DFT results

isolated Mo adatom on Cu(100) whose top layer contains Al at a fraction of 1/4 by PBEsol (remark: the same calculation in r2SCAN+rVV10 missed its lab check on metal adatoms; the added element's arrangement is assumed) → E_ads (vs. isolated atom, negative = bound) -3.220 eV